Calculations on Na6ZnSe2S2 (Cmc21) with r²SCAN+D3(BJ) (remark: doubtful: it includes the strain energy of another functional's geometry) yield a formation energy of -1.3 eV/atom.
With GGA-PBEsol, we obtain for Hf2ZrCN2 (I4mm) a formation energy of -1.7 eV/atom.
In the lab, ZrTiO4 (Pbcn) shows a formation enthalpy of -3.4964 eV/atom (298 K). Calculations on ZrTiO4 (P21/m) with MACE-MPA-0 (machine-learned potential) yield a formation energy of -3.3 eV/atom.
With GGA-PBEsol, we obtain for AsPNb2O8 (Pc) a formation energy of -2.2 eV/atom.